Simulation summary

At the DD-PBE0 on HSE06 geometries level, the Si_Ga-Fe_Ga complex in wurtzite GaN in P63mc (charge +1, spin 5/2, about C1 symmetry) shows a net spin on all the Fe atoms of 4.07 electrons, a net spin on all the Ga atoms of 0.11 electrons, a net spin on all the N atoms of 0.81 electrons and a net spin on all the Si atoms of 0.01 electrons.
According to r²SCAN on HSE06 geometries, P on Si's site next to P on Si's site in Si2N2O in Cmc21 (charge -1, spin 1/2, about C1 symmetry, nucleus: Si with 1 O at 1.63 Å and 3 N at 1.70 to 1.74 Å, 3.8 Å from the atom with the most spin) (remark: this charge is never the stable one; the isotropic part lacks core polarization) has an isotropic ²⁹Si hyperfine coupling a of -4.27 MHz and an axial ²⁹Si hyperfine coupling b (A∥ = a + 2b) of -0.54 MHz.
At the PBEsol ΔSCF on HSE06 geometries level, an O atom (bonded to 2 Ga at 1.91 Å and 1 Sn at 2.02 Å; bonded to the added Sn; 4.0 Å into the amorphous InGaZnO4 from the interface) at Sn on Ga's site with added F (charge 0; 5.0 Å into the amorphous InGaZnO4 from the interface) in a stack of amorphous SiO2 on an amorphous InGaZnO4 substrate (structural model 2) (remark: atoms' shifts narrowly missed their lab check; one small model of the interface) shows a core-level O 1s binding-energy shift (relative to the same atom without the defect) of 0.11 eV, an initial-state part of the O 1s shift (relative to the same atom without the defect) of 0.20 eV and a final-state (screening) part of the O 1s shift (relative to the same atom without the defect) of -0.09 eV.
According to RPBE, rhenium migration along a Σ5 [001](210) symmetric tilt grain boundary of bcc-Mo (remark: the same calculation in r2SCAN missed its lab check; may depend on the cell's width) has an energy of the pair of substitutional Re and a vacancy on Mo sites above the most stable state of Re there of 0.47 eV.
According to HSE06, the V_O-Mg_Al complex in theta-Al2O3 (charge 0, spin 1/2, on the O site with 3 Al at a mean 1.83 Å and the Al site with 6 O at a mean 1.93 Å, about C1 symmetry, nucleus: O with 3 Al at 1.74 to 1.89 Å, 1.74 Å from the atom with the most spin, the higher in isotropic coupling's size of 2 such) (remark: this charge is never the stable one) has an isotropic ¹⁷O hyperfine coupling a of -32.6 MHz, an axial ¹⁷O hyperfine coupling b (A∥ = a + 2b) of -6.53 MHz, a quadrupole coupling eQVzz/h of ¹⁷O of 4.03 MHz, a field-gradient asymmetry η of 0.33, a net spin on the atom (in its Voronoi cell) of 0.041 electrons and a net s spin on the atom (in its PAW sphere) of 0.004 electrons.
According to HSE06, Se on Si's site near the interface of pseudomorphic Si0.75Ge0.25 on Si(001) (2.1 Å into the Si0.75Ge0.25 from interface 1, at a site bonded to 4 Si) (remark: one site in one model; this method missed its lab check) has a vertical level above valence band of Si0.75Ge0.25 (charge +1 to 0) of 0.67 eV, a relaxation energy after the vertical transition (charge +1 to 0) of 0.02 eV, a vertical level above valence band of Si0.75Ge0.25 (charge 0 to +1) of 0.63 eV, a relaxation energy after the vertical transition (charge 0 to +1) of 0.02 eV and a mass-weighted displacement ΔQ between the charge states (+1/0) of 0.5 amu^½ Å.
At the LAK with a full core hole on r²SCAN geometries level, an O atom (neighbours Ga at 1.93 Å (which has 3 O), Zn at 1.96 Å (4 O), In at 2.13 Å (5 O), Zn at 2.25 Å (5 O); 3.06 Å from the defect) at an O vacancy (charge 0; the missing O was bonded to 2 Ga and 1 Zn; nearest metals Ga at 1.5 Å, Ga at 1.7 Å, Zn at 2.0 Å, Zn at 3.5 Å and Ga at 3.6 Å) in amorphous In-Ga-Zn-O (In:Ga:Zn = 1:1:2) (1 eV broadening, energy scale calibrated to ZnO's measured peak) (remark: not checked against measurements; a learned potential made the glass) shows a peak cross-section of the O K-edge absorption (1st of 3 peaks) of 0.83 Mb, a peak cross-section of the O K-edge absorption (2nd of 3 peaks) of 0.91 Mb and a peak cross-section of the O K-edge absorption (3rd of 3 peaks) of 0.43 Mb.
According to r²SCAN+rVV10, an O-site vacancy near the SiO2 (nitrided)/SiC (4H, polar faces) interface (5.6 Å into the amorphous SiO2 from interface 1, the Si face, (0001), of 4H-SiC against nitrided SiO2, total charge 0, reaction: Si-Si + HF → Si-F + H-Si) (remark: one path at one site in one model; may include a change elsewhere in the stack; the climb out of an intermediate well exceeds this barrier; more than one step, with one saddle converged; not checked against measurements) has a forward barrier of 1.44 eV.